Calculated properties

r²SCAN gives filled β-cristobalite-type CsN2Ta an energy spacing of the two uppermost valence bands of 0.00 eV.
r²SCAN+rVV10 predicts that C11H12O2 (#2) has an energy spacing of the two uppermost valence bands of 0.29 eV.
r²SCAN gives CaH9K3Mg2 (#164) an energy spacing of the two uppermost valence bands of 0.17 eV.
r²SCAN gives B6BrNa3O10 (#62) an energy spacing of the two uppermost valence bands of 0.00 eV.
r²SCAN gives K2Na2Nb2O13Sm4 (#15) an energy spacing of the two uppermost valence bands of 0.00 eV.
r²SCAN gives As2BaF22Xe5 (#69) an energy spacing of the two uppermost valence bands of 0.15 eV.
r²SCAN+rVV10 predicts that CdCl2IK (#63) has an energy spacing of the two uppermost valence bands of 0.00 eV.
r²SCAN+rVV10 predicts that Ba2OS (#62) has an energy spacing of the two uppermost valence bands of 0.00 eV.
r²SCAN gives Mg2C3 (magnesium sesquicarbide) (#12) an energy spacing of the two uppermost valence bands of 0.39 eV.
r²SCAN+rVV10 predicts that Au2Cs3KSb2 (#6) has an energy spacing of the two uppermost valence bands of 0.64 eV.
r²SCAN+rVV10 predicts that SrIn2Se2S2 (Cccm) has an energy spacing of the two uppermost valence bands of 0.00 eV.
r²SCAN+rVV10 predicts that Cs2P3Se6 (#14) has an energy spacing of the two uppermost valence bands of 0.00 eV.